DFT results

With PET-OMat-S+D3(BJ) (machine-learned potential), we obtain for ordered Sc0.5In0.5N (space group No. 59) a V/N of 12.0 Å³ per atom.

Calculations on the (10-10) surface of Sc2GaN3 (space group No. 164) (10.9 Å film) with LDA yield an EA of 3.65 eV.

With SevenNet-l3i5 (machine-learned potential), we obtain for ordered In0.4Al0.6P0.4As0.6 (space group No. 160) an enthalpy of formation of -0.40 eV/atom.

With PBE, we obtain for ordered Ag5PS4I1.5Cl0.5 (space group No. 8) a mean bond length at the Cl site for 3-fold coordination of 2.692 Å and a mean bond length at the I site for 3-fold coordination of 2.874 Å.

Calculations on C replacing N (site 3 of 3) in GaSc5N6 (space group No. 164) (16.7% C) with LDA (remark: doubtful) yield a M_tot per cell of 0.190 Bohr magnetons and a highest spin magnetic moment among all atomic sites of 0.073 Bohr magnetons.

Calculations on cotunnite SrF2 with HSE06@PBE yield a calculated minimum direct band gap of 9.496 eV.

Calculations on TaVC (space group No. 156) with MACE-MPA-0 (machine-learned potential) yield a bulk modulus K of 248 GPa.

With HSE06@PBE, we obtain for Re3Te2Se2Br (space group No. 2) a calculated minimum direct band gap of 1.448 eV.

With PBEsol, we obtain for S replacing C (next to 3 Ti and 3 V) in Ti3VC2N2 (space group No. 160) (12.5% S) an a-axis length of 3.006 Å, a unit-cell edge length c of 29.48 Å, an average distance from the dopant site to its 6 nearest neighbors of 2.311 Å and a ΔV_atom/V_atom of 3.071 %.

Calculations on Br replacing S in ordered MgS0.5Se0.5 (space group No. 12) (under -2.4% of biaxial strain in the (11-20) plane ({110} on the underlying cubic axes), 1 in 9) with vdW-DF-cx (remark: doubtful: it includes the strain energy of another functional's geometry) yield a substitution energy E_sub of 1.87 eV.

With HSE06@PBE, we obtain for the (110) surface of zinc-blende CdTe (space group F-43m) (9.4 Å film) a calculated energy gap of 2.04 eV. Measurements on bulk CdTe (F-43m) find a band gap of 1.45 eV (298 K).

With PBE, we obtain for ordered MoS0.5Te1.5 (space group No. 156) a calculated widest band gap in the vicinity of the Fermi level of 0.248 eV and a calculated gap between the highest occupied and lowest unoccupied levels of 0.248 eV.

Calculations on 2H-WTe2 with HSE06 yield a calculated minimum direct band gap of 1.359 eV.

Calculations on the (010) surface of orthorhombic NiGe (3.5 Å film) with LDA yield a surface energy per unit area of 1.63 J/m^2.

Calculations on P replacing Se in a sheet of ordered InSe0.5S0.5 (1 in 9) with HSE06@PBE (remark: doubtful) yield an EA of 5.46 eV.

Calculations on the (010) surface of Al2In2BP5 (space group No. 8) (7.7 Å film) with LDA (remark: doubtful: it includes the strain energy of another functional's geometry) yield a surface energy per unit area of 0.82 J/m^2.

Calculations on Pd substituting for Cu in Be2Cu (space group Fd-3m) (12.5% Pd) with PBE yield an a-axis length of 6.052 Å, an average distance from the dopant site to its 16 nearest neighbors of 2.549 Å and a ΔV_atom/V_atom of 1.507 %.

With PBEsol, we obtain for the (100) surface of SiWO4 (space group No. 65) (6.4 Å film) an EA of 4.84 eV.

With LDA (VWN), we obtain for a sheet of WS2 (space group P63/mmc) (3 layers) (remark: doubtful: it includes the strain energy of another functional's geometry) a cleavage energy Ecl of 0.21 J/m^2.

Calculations on Al5GaN6 (space group No. 157) with PBEsol yield a static relative permittivity of 8.9.

Calculations on a neutral S vacancy (site 3 of 3) in Mo2S3Se (space group P3m1) (24-atom cell, from the pure elements) with LDA (remark: doubtful: it includes the strain energy of another functional's geometry) yield a ΔEf of 3.53 eV.

With optB88-vdW, we obtain for NiSi2 (space group Fm-3m) (remark: doubtful: it includes the strain energy of another functional's geometry) an enthalpy of formation of -0.24 eV/atom. Measurements on it find a formation enthalpy of -86.5 kJ/mol (298 K).

With LDA, we obtain for a sheet of P an ionisation energy of 6.33 eV.

With r²SCAN, we obtain for TaNbP2O10 (space group P4mm) (remark: doubtful) a direction-averaged hole mass mh (harmonic mean) of 1.893 m_e.